Computed values

Within DFT-PBEsol, NaIn2 (P63/mmc) is found to have a calculated band gap of 0.00 eV.

zincblende AlP was studied in PBE+D3(BJ), where its calculated band gap equals 1.60 eV. When it is measured, the band gap is 2.42 eV (298 K).